DFT results

| compound | case | functional | remark | result |
|---|---|---|---|---|
| P21/c ZrO2 with 6.25% of the cations replaced by Ge | film constrained in plane to the (111) net of the polar phase, biaxially strained by -2%, own lowest-energy orientation, alloy modeled by one Zr30Ge2O64 SQS | r²SCAN+rVV10 | not checked against measurements; the monoclinic phase is strongly distorted | smallest of the three pseudocubic lattice parameters 5.055 angstrom; b_pc (a_pc ≤ b_pc ≤ c_pc) 5.150 angstrom; largest pseudocubic lattice parameter 5.357 angstrom |
| unpassivated, adsorbate-free Ge(001) surface, 2×1 | reaction Sb (adatom) + Ge (top layer) → Sb (top layer) + Ge (adatom) (an adatom's exchange into the top layer), A = 2.56 nm² per surface cell | transition-state theory on rev-vdW-DF2//r²SCAN+rVV10 | not checked against measurements | log10 of k in 1/s for the activated step at a temperature of 300 °C 7.4; log10 of k in 1/s for the activated step at a temperature of 400 °C 8.2; log10 of k in 1/s for the activated step at a temperature of 500 °C 8.8 |